Calculated properties

PBE0-D3(BJ) on r2SCAN+rVV10 geometries predicts that one H2O molecule in low-density SiO$_2$ glass (at the bottleneck in one periodic cell, closest contact 2.25 Å between H of the gas and O of the glass, opening centred 3.12 Å from the nearest atom of the undisturbed structure) (remark: not checked against measurements; the glass is a bond-switching model; a lower path may be missing) has a permeation activation energy E$_P$ (maximum along the most favorable pathway through the glass, measured from the free gas) of -0.26 eV and a diffusion energy barrier ΔE$_{diff}$ (top of the easiest pathway through the glass, with the lowest-energy site as zero) of 0.18 eV.

LC-ωPBE-D3(BJ)/SMD//B3LYP-D4 with no outer waters predicts that the aqueous conversion of [Cu(HO2)3(H2O)]⁻ (square planar, doublet, ligand bound by 3 O, protonated at O ×3) to [Cu(HO2)3]⁻ (T-shaped, doublet, ligand bound by 3 O, protonated at O ×3) (balanced by liquid water; ligand, in any protonation state: peroxide) (remark: not checked against measurements) has a standard Gibbs free energy change at 25 °C of 11.7 kJ/mol.

r2SCAN-D4//ωB97X-D3(BJ) predicts that gaseous InMe(NMe2) (name: (dimethylamido)(methyl)indium) (remark: not checked against measurements) has a VIE of 7.26 eV, an adiabatic ionization energy of 6.20 eV, an E(neutral) − E(anion) with both at the neutral equilibrium geometry of 1.06 eV, an electron affinity E(optimized neutral) − E(optimized anion) of 1.54 eV and an anion VDE of 1.74 eV.

detailed balance with unit sticking on r2SCAN+rVV10//rev-vdW-DF2 gives CH$_3$CH(CH$_3$)CH$_3$ adsorbate on RuAl(100), Al-terminated (remark: the same calculation in rev-vdW-DF2 missed its lab check on binding energies) a log₁₀ of the desorption rate coefficient in s⁻¹ at 200 °C of 11.5, a log₁₀ of the desorption rate coefficient in s⁻¹ at 300 °C of 12.0 and a log₁₀ of the desorption rate coefficient in s⁻¹ at 400 °C of 12.4.

scalar-relativistic Hartree-Fock gives an isolated system of one neutral helium atom and one neutral lithium atom (lowest state found, impact parameter b = 0, vs. E$_{cm}$) (remark: not checked against measurements) a minimum internuclear distance at a collision energy of 1000 eV of 0.0641 Å.

transition-state theory on RPBE//r2SCAN+rVV10 predicts that the reaction H* + H* → H2(g) (recombinative desorption) at neighbouring atoms of two dimers in one row (Si-H and Si-H) on H-terminated Si(001)-(2×1) with one C atom in the nearest equivalent surface site not bonded to the reaction site (lateral cell area of 2.36 nm²) (remark: r2SCAN+rVV10 missed its lab check on barriers) has a common logarithm of the reaction rate constant over the barrier (s⁻¹) at T = 400 °C of -1.8, a common logarithm of the reaction rate constant over the barrier (s⁻¹) at T = 600 °C of 1.9, a common logarithm of the reaction rate constant over the barrier (s⁻¹) at T = 800 °C of 4.1 and a common logarithm of the reaction rate constant over the barrier (s⁻¹) at T = 1000 °C of 5.7.

r2SCAN+rVV10 gives wurtzite AlN with Hf on 6.25% of the cation sites and compensating vacancies on 2.08% of the cation sites ((0001) film at -2% biaxial strain, one quasi-random Al44Hf3N48 cell) a Q$_{Bader}$(Al), mean of 2.50 e, a Q$_{Bader}$(Hf), mean of 2.33 e and a Q$_{Bader}$(N), mean of -2.44 e.

RPBE + harmonic transition-state theory on rescaled rev-vdW-DF2 geometries and vibrations gives inward diffusion of H at the ferromagnetic Co(0001) surface (H coverage 2.1 atoms/nm², from the most stable subsurface site up to 2.15 Å deep to the most stable site at 2.15–4.3 Å depth, tunneling neglected) a lg(k/s⁻¹) at 200 °C of 7.2, a lg(k/s⁻¹) at 300 °C of 8.3 and a lg(k/s⁻¹) at 400 °C of 9.0.